Formula & Space group & Functional & Size of the Ru NMR quadrupolar coupling CQ [MHz] & Highest nuclear quadrupole resonance frequency of ruthenium [MHz] & Vzz at the Zn nucleus [×10²¹ V/m²] & EFG asymmetry parameter η at the Zn site & Size of the Zn NMR quadrupolar coupling CQ [MHz] & Highest nuclear quadrupole resonance frequency of zinc [MHz] \\
\hline
ZnRu2Nb & P4/mmm, No. 123 & DFT (r2SCAN) & 79.3 & 23.8 & -0.54 & 0.00 & 1.58 & 0.474 \\